| Crystal | Space group | System | Method | Remark | Result |
|---|---|---|---|---|---|
| cubic Y2O3 | Ia-3 | Cl on O's site, charge -1, spin 1, about C1 symmetry, nucleus: Cl with 4 Y at 2.54 to 2.75 Å and 2 O at 2.90 Å, part of the defect, 2.66 Å from the atom with the most spin | r2SCAN on HSE06 geometries | - | ³⁵Cl nuclear quadrupole coupling constant e²qQ/h -5.28 MHz; N↑ − N↓ in the atom's Voronoi cell 0.013 electrons |
| Ti2AlN | P63/mmc | Cl trapped at a vacancy of Al | PBEsol on rescaled r2SCAN geometries | not checked against measurements | common logarithm of the vacancy content per matrix atom that puts half of the Cl in Cl–vacancy complexes at 100 °C -51.8; common logarithm of the vacancy content per matrix atom that puts half of the Cl in Cl–vacancy complexes at 400 °C -29.2; common logarithm of the vacancy content per matrix atom that puts half of the Cl in Cl–vacancy complexes at 800 °C -18.8 |
| indium zinc oxide (amorphous, 1 In per 1 Zn) | - | O atom (bonded to 2 In and 2 Zn; 3.38 Å from the defect) at interstitial H (charge -1; as H on metal; nearest metals Zn at 1.7 Å, Zn at 1.8 Å, Zn at 2.8 Å, Zn at 3.1 Å and In at 3.5 Å) | LAK on r2SCAN geometries | such values missed their lab check; a learned potential made the glass; usually not the lowest form at this charge | ¹⁷O quadrupolar coupling constant C_Q 1.97 MHz |
| amorphous InGaZnO4 with 6.9 OH per nm² | - | band of the symmetric C-H stretch of CH3 bonded to Al (one mode per cell) at the reacting site before the step O-AlMe(OiPr)* + H2O → O-Al(OH)(OiPr)* + CH4 (earlier: AlMe2(OiPr) monomer binds at O-H and loses Me as CH4), 1.2 nm² cell | rev-vdW-DF2 | such values missed their lab check in r2SCAN+rVV10; one small patch, and a learned potential made the glass | vibrational frequency in the harmonic approximation 2927 1/cm |
| β-gallium sesquioxide | No. 12 | Ga-site Li next to the H interstitial (Li_Ga–H_i), charge +1, spin 1, on the Ga site with 4 O at a mean 1.84 Å, about Cs symmetry, nucleus: Li with 4 O at 1.84 to 1.96 Å and 1 H at 2.11 Å, part of the defect, 1.88 Å from the atom with the most spin | PBEsol on HSE06 geometries | - | isotropic HFCC of ⁷Li -2.49 MHz; anisotropic ⁷Li hyperfine constant b (A∥ = a + 2b) 1.16 MHz; ⁷Li quadrupolar coupling constant CQ 0.14 MHz; N↑ − N↓ in the atom's Voronoi cell -0.005 electrons |
| quartz-type germanium(IV) oxide | - | Ge-site Au (Au_Ge), optimal growth conditions for doping, Au at 0 eV and Ge at -3.08 eV on a chemical-potential scale where the pure elements are 0 | r2SCAN with HSE06 band edges | not converged with the cell's size; not checked against measurements | defect formation energy of the +2 charge state for EF at the valence band edge 2.42 eV |
| the reactant complex of the gas-phase insertion TaH3Cp2 + SiCl2 → TaH2(SiHCl2)Cp2 | - | singlet | ωB97X-D3(BJ) | - | r(Ta–H) of the scissile bond 1.83 Å; Mayer bond order of the reaction's scissile Ta–H bond 0.51; r_Ta–Si (bond formed during the reaction) 3.44 Å; Mayer bond order (MBO) of the Ta–Si bond created during the reaction 0.23; r_Si–H (bond formed during the reaction) 1.68 Å; Mayer bond order (MBO) of the Si–H bond created during the reaction 0.42 |
| sphalerite zinc monoselenide | - | Se-site N next to a vacant Zn site (N_Se–Va_Zn), charge -2, C3v symmetry, local vibrational mode: the 2nd highest of 2 | r2SCAN meta-GGA | - | vibrational frequency in the harmonic approximation 315 1/cm; harmonic vibrational frequency (64-site supercell, single k-point) 325 1/cm; harmonic wavenumber after ¹⁴N → ¹⁵N isotopic substitution at the defect N atom 306 1/cm |
| interstitial H near the interface of amorphous La2O3 on amorphous SiO2 | - | 2.8 Å into the amorphous La2O3 from interface 1, bonded to 1 La + 1 O at charge +1, bonded to 4 La at charge -1 | HSE06 hybrid DFT | one site in one model; the H stays a proton, with its electrons on the stack's own atoms; this method missed its lab check | isotropic La-139 hyperfine coupling constant of the atom with the largest spin density, charge state 0 149.0 MHz |
| monoclinic hafnium(IV) oxide | - | Hf-site La next to the Cu interstitial (La_Hf–Cu_i), charge -2, atom: Cu with 3 O at 1.94 to 2.44 Å and 4 Hf at 2.56 to 2.80 Å, part of the defect | r2SCAN meta-GGA | - | net Bader charge on Cu in the ground state -0.05 e |
| glassy GeSe | - | reaction Ge-Se + H2 → Ge-H + H-Se of one molecule with one Ge-Se bond, single site selected for low ETS, d(Ge–Se) = 2.53 Å, θ(Ge–Se–Ge) = 99°, attacked Ge bonded to 2 Se + 1 Ge, leaving Se to 2 Ge | PBE0-D3(BJ) on r2SCAN+rVV10 geometries | the same calculation in r2SCAN+rVV10 missed its lab check on reaction energies; a learned potential made the glass | reaction energy relative to the gas-phase molecule and the pristine glass (negative = exothermic) 0.71 eV |
| antipolar orthorhombic (Pbca) HfO2 with Sr on 6.25% of the cation sites and compensating vacancies on 3.12% of the O sites | - | clamped to the polar phase's (111) plane at +2% biaxial strain, in its own lowest orientation, one quasi-random Hf30Sr2O62 cell | r2SCAN+rVV10 | - | effective coordination number of Sr 7.2; average bond distance of Sr to its bonded neighbors 2.532 Å; effective coordination number of Hf 6.5; average bond distance of Hf to its bonded neighbors 2.133 Å; effective coordination number of O 3.2; average bond distance of O to its bonded neighbors 2.135 Å |
| outward diffusion of O at the ferromagnetic Co(0001) surface | - | the most weakly bound atom of an adsorbed layer of 4.2 O atoms/nm² (2 per cell), with the others left on the surface, from its most stable site 2.15 to 4.3 Å deep to that up to 2.15 Å deep | rev-vdW-DF2 | not checked against measurements; a lower route may have been missed | overall ΔE‡ (no ZPE correction) 1.40 eV; shift in activation energy due to zero-point vibrations -0.01 eV; prefactor of the rate constant at 300 °C 6.3e+12 s⁻¹ |
| Al(CH3)Cl* fragmentation step giving AlCl* + CH3* on an Rh(100) slab | - | - | optB88-vdW//rev-vdW-DF2 | the same calculation in rev-vdW-DF2 missed its lab check; the saddle is mainly another motion than the bond's breaking | ETS − EIS, with the adsorbed reactant as initial state 0.26 eV |
| SiO2 on Si0.75Ge0.25(001) biaxially strained to the Si lattice constant | - | Si atom (bonded to 3 Si at 2.33 to 2.34 Å and 1 Ge at 2.39 Å; 2.9 Å from the defect's centre; 7.8 Å into the Si0.75Ge0.25 from the interface) at interstitial H (charge +1; 8.1 Å into the Si0.75Ge0.25 from the interface) in a stack | r2SCAN ΔSCF on HSE06 geometries | atoms' shifts narrowly missed their lab check; one small model of the interface; the alloy is an ordered stand-in; the frozen core made Si's shifts 12% too large in test molecules | Si 2p chemical shift relative to the same atom in the absence of the defect 0.33 eV |
| single cobalt atom supported on bare α-MoO3(010) | - | prior to any reaction with the substrate | rev-vdW-DF2 | the same calculation in r2SCAN+rVV10 missed its lab check; an atom lies within the surface | Eb = E_slab + E_atom − E_slab+atom 4.49 eV |